First-principles data

| Compound | Symmetry | Functional | Volume [Å³/atom] |
|---|---|---|---|
| Ba3Ca2Au4 | C2/m | r2SCAN meta-GGA | 33 |